Calculated properties

r2SCAN meta-GGA predicts that La2MnCoSi6 (Amm2) (-2.25% biaxial strain in the (001) plane, other dimensions held) has a mean nearest-neighbour distance of 2.404 Å, a shortest Si–X distance (X in the first shell) of 2.247 Å and a first-shell Si bond distance (max.) of 2.278 Å.